* ordered Hf0.5Zr0.5O2 (Pc), Ta_Hf-Al_Zr associate, polar orthorhombic phase, Hf and Zr in alternate (001) planes, charge -1, spin 1/2, about C1 symmetry, nucleus: Ta with 7 O at 2.01 to 2.29 Å, part of the defect and with the most spin: r2SCAN on HSE06 geometries (remark: transition-metal guests' couplings missed their lab check; the orbital term is left out, and may be large; the isotropic part lacks core polarization; in a test radical the isotropic part was over 25% off the all-electron value) anisotropic hf constant b(¹⁸¹Ta) (defined by A∥ = a + 2b) -61.2 MHz